Computed values

| Compound | Space group | experiment | Theory | Result |
|---|---|---|---|---|
| wurtzite MgTe | - | a = 4.53, c = 7.34 Å (wurtzite), density 3.86 g/cm³ (wurtzite, calculated (X-ray) density) | r²SCAN | unit cell dimension a 4.573 angstrom; c-axis lattice parameter 7.451 angstrom; mass per unit volume 3.739 g/cm^3; mean distance to the closest neighbouring atom 2.797 angstrom; minimum interatomic distance 2.797 angstrom |
| trigonal W2SSe3 | P-3m1 | - | PBE+D3(BJ) | unit cell dimension a 3.245 angstrom; c-axis lattice parameter 25.23 angstrom |